Within r²SCAN, Rb2K2ZnCdPbSn in Cm (1 + 1 superlattice) is found to have a cell volume per atom of 39.2 Å³/atom.
Within r²SCAN, monoclinic Y$_{2}$TaNbO$_{8}$ in P2/c ((2+2) SL) is found to have an average electron effective mass of 2.05 m_e.
Within r2SCAN+rVV10, monoclinic PbSnSSe in Cm is found to have a mean S–neighbor distance (3 nearest neighbors) of 2.728 angstrom.
Within RPA@r2SCAN, full-Heusler Fe$_{2}$TiGe in Fm-3m is found to have a formation enthalpy of -0.42 eV atom⁻¹.